Q: What does PET-OMat-S (machine-learned potential) give for AlRuZr₄C₂ (No. 187)?
A: The bulk modulus B is 135 GPa.

Task: estimate the rigid-ion Morse (force field) result for ZrSi₂O₆ (No. 162).
Answer: bulk modulus B 283 GPa

Task: estimate the SevenNet-l3i5 (machine-learned potential) result for cubic antiperovskite Sr₃SiO.
Answer: bulk modulus B 42 GPa

Q: What does EAM (force field) give for Zr2CoAl8 (P4/mmm) (remark: doubtful: it relaxed to a cell whose proportions differ from the given one's by over 8%)?
A: The bulk modulus B is 60 GPa.